{"compound": "CaFeSbO5", "space_group": "C2/c", "method": "derived from displacements and Berry phases for the dielectric response (r²SCAN+U)", "frequency of the softest polar mode [cm-1]": 83}
{"compound": "Na₂CuTiO₄", "space_group": "C2/c, no. 15", "method": "derived from displacements and Berry phases for the dielectric response (r²SCAN+U)", "frequency of the softest polar mode [cm-1]": 125}
{"compound": "Cu₂SiF₈", "space_group": "C2/m, no. 12", "method": "derived from displacements and Berry phases for the dielectric response (r²SCAN+U+rVV10)", "frequency of the softest polar mode [cm-1]": 114}
{"compound": "Cu(BF₄)F", "space_group": "C2/c, no. 15", "method": "derived from displacements and Berry phases for the dielectric response (r²SCAN+U+rVV10)", "frequency of the softest polar mode [cm-1]": 136}
{"compound": "Fe₂WO₆", "space_group": "P4₂/mnm, no. 136", "method": "derived from displacements and Berry phases for the dielectric response (r²SCAN+U)", "frequency of the softest polar mode [cm-1]": 44}
{"compound": "FeTi6SbO16", "space_group": "Pmmm", "method": "derived from displacements and Berry phases for the dielectric response (r²SCAN+U)", "frequency of the softest polar mode [cm-1]": 54}
{"compound": "NiNbVO6", "space_group": "C2/m", "method": "derived from displacements and Berry phases for the dielectric response (r²SCAN)", "frequency of the softest polar mode [cm-1]": 119}
{"compound": "CoSnTa₂O₈", "space_group": "Cmmm, no. 65", "method": "derived from displacements and Berry phases for the dielectric response (r²SCAN+U)", "frequency of the softest polar mode [cm-1]": 75}
{"compound": "Na₈Cu₄Ti₃SnO₁₆", "space_group": "P1̄, no. 2", "method": "derived from displacements and Berry phases for the dielectric response (r²SCAN+U)", "frequency of the softest polar mode [cm-1]": 123}
{"compound": "Ca₄FeAl₅Si₆O₂₄(OH)₂", "space_group": "Pm, no. 6", "method": "derived from displacements and Berry phases for the dielectric response (r²SCAN+U)", "frequency of the softest polar mode [cm-1]": 66}
{"compound": "LaFeF₆", "space_group": "R3̄, no. 148", "method": "derived from displacements and Berry phases for the dielectric response (r²SCAN+U)", "frequency of the softest polar mode [cm-1]": 97}
{"compound": "infinite-layer CaCuO₂", "method": "derived from displacements and Berry phases for the dielectric response (r²SCAN+U)", "frequency of the softest polar mode [cm-1]": 170}
{"compound": "BaRu2O6", "space_group": "P-31m", "method": "derived from displacements and Berry phases for the dielectric response (r²SCAN)", "frequency of the softest polar mode [cm-1]": 92}
{"compound": "Na₁₄Cu₇Ti₅Sn₂O₂₈", "space_group": "C2/m, no. 12", "method": "derived from displacements and Berry phases for the dielectric response (r²SCAN+U)", "frequency of the softest polar mode [cm-1]": 134}
{"compound": "BeFeF₄", "space_group": "Cmcm, no. 63", "method": "derived from displacements and Berry phases for the dielectric response (r²SCAN+rVV10)", "frequency of the softest polar mode [cm-1]": 101}
{"compound": "Sr₂Eu(PO₄)₂", "space_group": "R3̄m, no. 166", "method": "derived from displacements and Berry phases for the dielectric response (r²SCAN+rVV10)", "frequency of the softest polar mode [cm-1]": 37}
{"compound": "copper metavanadate (CuV₂O₆)", "space_group": "P1̄, no. 2", "method": "derived from displacements and Berry phases for the dielectric response (r²SCAN+U)", "frequency of the softest polar mode [cm-1]": 109}
{"compound": "Y₂IrO₆", "space_group": "P2₁/c, no. 14", "method": "derived from displacements and Berry phases for the dielectric response (r²SCAN)", "frequency of the softest polar mode [cm-1]": 165}
{"compound": "Cu₂(BF₄)F₃", "space_group": "P1̄, no. 2", "method": "derived from displacements and Berry phases for the dielectric response (r²SCAN+U+rVV10)", "frequency of the softest polar mode [cm-1]": 134}